DFT results

| formula | case | theory | remark | result |
|---|---|---|---|---|
| Al(N(CH3)2)(CH3)2 adsorbed on Mo(321) | - | rev-vdW-DF2 | some starts fell apart, so it may be short-lived | shortest Al–Mo bond length between adsorbate and surface 2.78 Å; shortest C–Mo bond length between adsorbate and surface 2.30 Å; shortest N–Mo bond length between adsorbate and surface 2.15 Å; r<sub>max</sub>(Al–C), adsorbate-internal bonds 2.20 Å; r(Al–N) within the adsorbate 2.05 Å; r<sub>max</sub>(C–N), adsorbate-internal bonds 1.48 Å |
| Zn/Hf co-substituted wurtzite GaN with cation-site fractions of 8.33% Zn and 8.33% Hf | (0001) monodomain film, in-plane biaxial strain 0%, a single quasi-random Ga<sub>40</sub>Zn<sub>4</sub>Hf<sub>4</sub>N<sub>48</sub> configuration | r2SCAN | not checked against measurements | elastic constant C<sub>11</sub> 327 GPa; elastic constant C<sub>12</sub> 134 GPa; elastic constant C<sub>13</sub> 105 GPa; elastic constant C<sub>33</sub> 333 GPa; elastic constant C<sub>44</sub> 86 GPa |
| bare (111)-oriented rhodium surface | surface Rh atom (bonded to 9 Rh, and to Si of the adsorbate; 0.1 Å above the adsorbate-free surface's top heavy atom) beside reacted SiH3 (split into SiH (on Rh) and 2 × H (on Rh)), surface coverage 1.01 nm⁻² | RPBE ΔSCF on r²SCAN+rVV10 geometries | its lab check passed, but had no case like this; other products may be lower | E<sub>B</sub>(Rh 3d5/2) (E<sub>F</sub> = 0, calibrated to one experimental line) 306.96 eV; rhodium 3d5/2 core-electron binding energy shift (ΔCEBE) from the same level in the substrate -0.26 eV |
| reaction RuO(Cp)* → Ru(Cp)* + O* on Ru(10-15) | - | harmonic transition-state theory on rev-vdW-DF2 | this method missed its lab check on barriers | log10 of the forward rate constant in s⁻¹ at 200 °C 11.6; log10 of the forward rate constant in s⁻¹ at 300 °C 11.8; log10 of the forward rate constant in s⁻¹ at 400 °C 11.9; log10 of the reverse rate constant in s⁻¹ at 300 °C, per site at unit coverages 5.2 |
| amorphous gallium zinc oxide with an atomic Ga:Zn ratio of 1:1 | Zn atom (with a share of the trapped electrons; neighbours O at 2.01, 2.20 and 2.27 Å; nearest metal Zn at 2.49 Å; 2.59 Å from the defect) at interstitial H (charge -1; as a hydroxyl; nearest metals Zn at 2.5 Å, Ga at 2.6 Å, Zn at 2.6 Å, Zn at 2.6 Å and Zn at 2.6 Å) | r2SCAN | not checked against measurements; a learned potential made the glass; it may ionize in a larger cell; metals trap two of the electrons, and in HSE06 such forms are almost never as stable as charge +1; includes a lasting rearrangement of the glass; without the cell's charged background, about 0.2 eV higher per unit of positive charge; with the core hole its sign may differ | Zn 1s binding energy shift in the initial-state approximation, relative to the Zn mean in the pristine film 0.45 eV; initial-state Zn 1s core-level shift (CLS) from the same atom's binding energy in the pristine structure -0.03 eV |
| the gas-phase dissociative electron attachment e⁻ + MoH3 → MoH2⁻ + H | - | B2GP-PLYP-D3(BJ)//ωB97X-D3(BJ) | not checked against measurements | E<sub>th</sub> (thermochemical, 0 K) 1.44 eV |
| (O<sub>2</sub>)_i in amorphous In–Ga–Zn–O (In:Ga:Zn = 2:3:1) | site bordering a void, molecular O<sub>2</sub> with S = 1 for q = 0, O–In bond length 2.53 Å, other O without metal bonds | HISS | a learned potential made the glass; not checked against measurements, and a related check on crystals missed; one site in one model | U_eff 0.57 eV |
| gas-phase dissociative ionization e⁻ + InCl2(NEtMe) → InCl(NEtMe) + Cl⁺ + 2 e⁻ | - | PBE0-D3(BJ)//ωB97X-D3(BJ) | not checked against measurements | E<sub>th</sub> (thermochemical, 0 K) 16.57 eV |